Nb-Ta compound NbTa2 (Fd-3m) by r²SCAN -> ρ(300 K) 80.7 μΩ·cm